DFT results

## InGaZnO$_4$ with an amorphous structure, O atom (bonded to 1 In, 1 Ga and 1 Zn; 3.84 Å from the defect) at interstitial H (charge -1; as H on metal; nearest metals In at 1.8 Å, Zn at 2.0 Å, In at 2.2 Å, In at 2.7 Å and Zn at 2.8 Å)
LAK on r2SCAN geometries results
remark: such values missed their lab check; a learned potential made the glass; usually not the lowest form at this charge
¹⁷O quadrupole coupling constant (C_Q): 4.47 MHz